Calculated properties

Q: What does HSE06 on r2SCAN+rVV10 geometries give for a polar o-phase (Pca21) Hf<sub>0.5</sub>Zr<sub>0.5</sub>O<sub>2</sub> (010) film with 6 layers of metal ions and vacuum on both sides (polar axis c, Hf and Zr in alternate planes, with 2 × (O added as a peroxide) on each face per 27 Å² cell) (remark: not checked against measurements)?
A: The surface energy (mean of both faces, relative to the crystal and free O2 at 0 K) is 2.14 J/m^2, the ΔE vs. bulk m-phase (P21/c) and free O<sub>2</sub> at 0 K is 656.9 meV per cation, the E(parent bulk) − E(monoclinic P21/c bulk) is 66.5 meV per cation, the oxygen adsorption energy E<sub>ads</sub> per adatom in the peroxo configuration, with respect to the clean film and O<sub>2</sub> (exothermic if negative) is 0.255 eV, the magnitude of the vacuum-level offset between the two faces is 0.01 eV and the ionization energy shift with respect to the bare film (referenced to the bulk band edge, average of both faces) is 1.85 eV.

Q: What does optB88-vdW//rev-vdW-DF2 give for the (210) surface of AlPd (space group P2<sub>1</sub>3) (outer planes as cut: AlPd/AlPd/Pd/Al at depths of 0.0/1.5/1.7/1.8 Å) (remark: not checked against measurements)?
A: The surface energy is 1.92 J/m^2.

Task: estimate the PBEsol on r2SCAN+rVV10 geometries result for a free-standing (011) slab of monoclinic (P21/c) HfO<sub>2</sub> with 8 cation layers (with 5 H2O taken up on each face per 37 Å² cell) (remark: the same calculation in r2SCAN+rVV10 missed its lab check).
Answer: surface energy (mean of both faces, relative to the crystal and free H2O at 0 K) -0.89 J/m^2 and reaction energy per H<sub>2</sub>O taken up by the bare film (negative if exothermic) -1.175 eV

Task: estimate the r2SCAN on r2SCAN+rVV10 geometries result for a free-standing (001) slab of monoclinic (P21/c) ZrO<sub>2</sub> with 7 cation layers (bare) (remark: not checked against measurements).
Answer: surface energy (mean of both faces) 1.58 J/m^2, excess energy over the monoclinic bulk crystal (space group P21/c) 379.1 meV per cation and magnitude of the vacuum-level offset between the two faces 0.02 eV

Task: estimate the RPBE on rescaled PBEsol geometries result for the (9 9 -1)-oriented surface of Cu (space group Fm-3m) (unreconstructed, vicinal to (110)) (remark: not checked against measurements).
Answer: surface energy 1.29 J/m^2

Task: estimate the rev-vdW-DF2 result for the (102) surface of RhSi (space group Pnma) (outer planes as cut: Si/Rh/Si/Rh at depths of 0.0/0.1/0.4/0.9 Å, axes: 5.6 × 3.1 × 6.4 Å) (remark: not checked against measurements).
Answer: surface energy 2.71 J/m^2

Task: estimate the PBEsol on r2SCAN+rVV10 geometries result for a freestanding (110)-oriented film of rocksalt ZnO (Fm-3m, 5 cation layers thick) (bare) (remark: not checked against measurements; unsure, as the film's gap is nearly or fully closed in r2SCAN+rVV10).
Answer: surface energy (mean of both faces) 1.65 J/m^2, excess energy over wurtzite bulk (P63mc) 755.6 meV per cation and magnitude of the vacuum-level offset between the two faces 0.00 eV

Task: estimate the RPBE//rev-vdW-DF2 result for the (021) surface of ScSi (space group Cmcm) (outer planes as cut: Si/Si/Sc/Sc at depths of 0.0/0.5/1.6/1.8 Å, axes: 4.0 × 9.9 × 3.7 Å) (remark: not checked against measurements).
Answer: surface energy (at mid-range chemical potentials) 1.88 J/m^2

Task: estimate the PBEsol on r2SCAN+rVV10 geometries result for a β-Ga<sub>2</sub>O<sub>3</sub>(-201) slab in vacuum (6 cation layers, bulk space group C2/m) (indexed on a 12.2 × 3.0 × 5.8 Å cell, at +2% biaxial strain, bare) (remark: not checked against measurements).
Answer: surface energy (mean of both faces, relative to the equally strained crystal) 0.81 J/m^2, energy relative to the bulk β (C2/m) phase without strain 213.0 meV per cation, energy of the equally strained crystal that it was cut from relative to the bulk β (C2/m) phase without strain 16.1 meV per cation and magnitude of the vacuum-level offset between the two faces 0.00 eV

Task: estimate the one-shot HSE06 on r2SCAN+rVV10 orbitals and geometries result for a self-supporting (001)-cut sheet of tetragonal anatase (I41/amd) TiO<sub>2</sub> made up of 4 layers of cations (bare) (remark: not checked against measurements).
Answer: surface energy (mean of both faces) 1.09 J/m^2

Q: What does r2SCAN+rVV10 give for a free-standing rutile (P42/mnm) SnO<sub>2</sub>(100) slab with 6 cation layers (at +2% biaxial strain, bare) (remark: not checked against measurements)?
A: The surface energy (mean of both faces, relative to the equally strained crystal) is 1.69 J/m^2, the energy relative to the bulk rutile (P42/mnm) phase without strain is 581.7 meV per cation, the energy of the equally strained crystal that it was cut from relative to the bulk rutile (P42/mnm) phase without strain is 25.3 meV per cation and the magnitude of the vacuum-level offset between the two faces is 0.00 eV.

Q: What does PBEsol give for the (5 4 -1)-oriented surface of Mo (space group Im-3m) (unreconstructed, vicinal to (110)) (remark: not checked against measurements)?
A: The surface energy is 3.31 J/m^2.